Calculated properties

1. Ni3Sn2Sb (100) (Cmcm, no. 63), 11.8 Å slab: DFT-PBEsol surface energy γ 1.42 J/m²
2. Ga2AlAs3 (I-4m2, no. 119): DFT-PBEsol maximum zone-centre vibrational frequency of the computational cell 372.7 cm-1
3. SrTaF7 (P2_1/m, no. 11), Cl substituting for F (ClF) (site 3 of 5), site fraction 1/28: DD-r²SCANH computed largest energy gap near the Fermi level 8.648 eV, computed highest occupied to lowest unoccupied eigenvalue gap 8.648 eV
4. BaFeAl3 (Pm-3m, no. 221), Os substituting for Fe (OsFe), site fraction 1/7: r²SCAN+rVV10 (remark: doubtful: it includes the strain energy of another functional's geometry) substitutional energy -1.37 eV
5. BeCu2SiSe4 (I-42m, no. 121), S substituting for Se (SSe), site fraction 1/16: DFT-r2SCAN unit cell dimension a 5.295 Å, lattice constant c 11.13 Å, doped-site bond distance d_avg, averaged over the 4 nearest neighbours 2.223 Å, relative change in volume per atom -1.050 %
6. Ba6Au3As2P (Immm, no. 71): DD-RSH-CAM computed electronic band gap 0.79 eV
7. Ba3In4Ge2 (C2/m, no. 12), neutral In vacancy defect (VIn) (next to 1 Ge and 2 In), 27-atom host supercell: DFT-HSE06 D(E) averaged from about 0.4 eV below to about 0.4 eV above EF 0.284 states/eV per atom
8. Ca3MoO6 (R-3, no. 148), S substituting for O (SO) (site 1 of 2), site fraction 1/24: DFT-HSE06 computed largest energy gap near the Fermi level 3.238 eV, computed highest occupied to lowest unoccupied eigenvalue gap 3.238 eV
9. SrIr6SiAs3 (P-6m2, no. 187): DFT-HSE06 D(E) averaged from about 0.4 eV below to about 0.4 eV above EF 0.304 states/eV per atom
10. Ca2Ti3O8 (110) (C2/m, no. 12), 5.2 Å slab: BEEF-vdW computed direct gap Eg,dir 2.964 eV
11. K3AlO3 (C2/m, no. 12), Cd substituting for Al (CdAl), site fraction 1/4: SevenNet-l3i5+D3(BJ) (machine-learned potential) substitutional energy 6.45 eV
12. KTaO3 (Pm-3m), Pb substituting for K, 1 in 8: DFT-HSE06 computed largest energy gap near the Fermi level 3.591 eV, computed highest occupied to lowest unoccupied eigenvalue gap 0.000 eV; vs observed: KTaO3 (Pm-3m): band gap = 3.6 eV (n-type)
13. Ni2InTe (Pbcm, no. 57), neutral Te on the In site (TeIn), 32-atom simulation cell, with respect to the elemental phases: optPBE-vdW (remark: doubtful: it includes the strain energy of another functional's geometry) defect formation enthalpy ΔHf -0.14 eV
14. Ag4Si2SeSTe4 (Cm): DFT-HSE06 mass density 5.515 g/cm³, ⟨dNN⟩ 2.468 Å, unit cell dimension a 7.489 Å, unit-cell edge length b 13.22 Å, lattice constant c 6.747 Å, lattice angle β of the conventional cell 91.14 °
15. calcium pyroniobate (Ca2Nb2O7) (C2/m, no. 12), (110) facet, 10.9 Å slab: vdW-DF3-opt1 electron affinity 2.81 eV
16. CsRb4I5 (R-3m, no. 166): DFT-PBEsol volume per atom 49.9 A^3/atom
17. FeCoNi6B4 (Amm2): DFT-r2SCAN (remark: doubtful: it includes the strain energy of another functional's geometry) E_form -0.23 eV atom⁻¹
18. Sc2N (11-20) (P6_3mc, no. 186), 6.4 Å slab: r²SCAN+D3(BJ) (remark: doubtful: the cells may differ in a second way, such as a distortion that only some of them made, so their differences needn't come from the stated change) surface energy γ 1.98 J/m²
19. In4Al3PAs6 (R3m), neutral Al-on-As antisite (site 3 of 6), 42-atom cell: DFT-HSE06 (remark: doubtful: the moment doesn't fit the electron count, so bands are partly filled on this k-mesh) computed highest occupied to lowest unoccupied eigenvalue gap 0.000 eV, cell spin magnetic moment 1 μ_B, highest spin moment of any atom 0.136 μ_B
20. Sc4Pd2Al (0001) (R-3m, no. 166), 22.0 Å slab: DFT-HSE06 computed electronic band gap 0.00 eV
21. W2S3Se (P3m1, no. 156), Ta substituting for W (TaW) (next to 3 S and 3 Se), 25% Ta-doped: DFT (LDA) (remark: doubtful) cell spin magnetic moment 0.000 μ_B, highest spin moment of any atom 0.000 μ_B
22. CaCu3O4 (Pm-3n, no. 223), neutral O vacancy defect (VO), 32-atom host supercell: HSEsol D(E) averaged from about 0.4 eV below to about 0.4 eV above EF 0.262 states/eV per atom
23. Sc4Ru2GaSn (R-3m, no. 166), neutral Sc vacancy defect (VSc) (next to 1 Ga, 4 Ru, 6 Sc and 3 Sn), 32-atom host supercell: DFT-PBEsol D(E) averaged from about 0.4 eV below to about 0.4 eV above EF 0.541 states/eV per atom
24. Rb2NbBr2I4 (C2/m, no. 12): PET-MAD-S 1.6 (machine-learned potential) frequency of the lowest Γ-point optical mode (negative values denote imaginary frequencies) 13.22 cm-1
25. Hf2AgCu (110) (P4mm, no. 99), 9.4 Å slab: DFT-HSE06 WF 4.29 eV
26. Sr2NbO4 (I4/mmm, no. 139): WC D(E) averaged from about 0.4 eV below to about 0.4 eV above EF 0.357 states/eV per atom
27. BaAg2Bi2 (P2_1/m, no. 11): DFT (LDA) (remark: doubtful: it includes the strain energy of another functional's geometry) E_form -0.44 eV atom⁻¹
28. MnFe2PtNi2 (P4mm, no. 99): PET-OMat-S (machine-learned potential) (remark: not the ground state) bulk modulus B 169 GPa
29. HgZn2S3 (R3, no. 146), neutral Zn on the Hg site (ZnHg) (site 1 of 2), 24-atom host supercell: N12-SX computed largest energy gap near the Fermi level 2.273 eV, computed highest occupied to lowest unoccupied eigenvalue gap 2.273 eV
30. Zr2CoS4 (Cm, no. 8), P substituting for S (PS) (site 4 of 4), 12.5% P-doped: DFT-HSE06 cell spin magnetic moment 3.005 μ_B, highest spin moment of any atom 1.870 μ_B
31. In2S2Se (R-3m, no. 166), sheet, 1-layer slab: rMGGAC (remark: doubtful: the run may have ended in a false, metastable or unconverged electronic or spin state) effective mass of electrons 0.25 m₀
32. nickel cyanamide (NiCN2) (Cmcm, no. 63), P substituting for N (PN), site fraction 1/16: HSE12s (remark: doubtful) computed largest energy gap near the Fermi level 2.395 eV, cell spin magnetic moment 0.000 μ_B